{"formula": "SiHCl3* → SiHCl2* + Cl* on NiSi2(111), Si-terminated, 1.7 PF3 nm⁻² precoverage", "case": "1.15 nm² cell", "xc": "harmonic transition-state theory on optB88-vdW//rev-vdW-DF2", "remark": "the same calculation in rev-vdW-DF2 missed its lab check on clean surfaces' barriers; DFT didn't follow the whole path", "log10 k_f(200 °C) in s⁻¹": 7.6, "log10 k_f(300 °C) in s⁻¹": 8.4, "log10 k_f(400 °C) in s⁻¹": 9.0, "log10 of the probability of reaction per impinging gas molecule at 300 °C, provided the layer does not block it": -2.7}
{"formula": "alpha-cristobalite SiO2 (101) surface carrying 4.9 × 10¹⁴ single silanols/cm²", "case": "band of the bend of OH bonded to Si (one mode per cell) at the reacting site after the step Hf-O-H* + Hf(NMe2)4 → Hf-O-Hf(NMe2)3* + HNMe2 (earlier: HfCl4 binds at O-H and loses Cl as HCl, then H2O replaces the grafted group's Cl with OH, releasing HCl (three times)), 1.6 nm² cell", "xc": "r2SCAN+rVV10", "remark": "not checked against measurements; the product may have lower forms", "infrared band strength per cell for out-of-plane polarisation [km/mol]": 11}
{"formula": "tetragonal O3PbTi", "sg": "#99", "case": "Ar_i center, in the growth that favours it most, with chemical potentials relative to the elements of 0 eV for Ar", "xc": "r2SCAN with HSE06 band edges", "remark": "a lower state may be missing; the guest may have taken a host atom's site; not checked against measurements", "defect formation energy ΔH_D,q (q = +4, E_F = E_V) [eV]": 3.06, "defect formation energy ΔH_D,q (q = +2, E_F = E_V) [eV]": 3.51, "defect formation energy ΔH_D,q (q = 0, E_F = E_V) [eV]": 5.22, "formation energy ΔE_f with the Fermi level at the center of the bandgap [eV]": 5.22}
{"formula": "Mo3Si", "sg": "#223", "case": "C at a vacancy trap on the Si sublattice", "xc": "RPBE on rescaled r2SCAN geometries", "remark": "not checked against measurements", "log10 of the vacancy concentration per host atom required to trap 50% of the C at 100 °C": -34.6, "log10 of the vacancy concentration per host atom required to trap 50% of the C at 400 °C": -19.8, "log10 of the vacancy concentration per host atom required to trap 50% of the C at 800 °C": -13.0}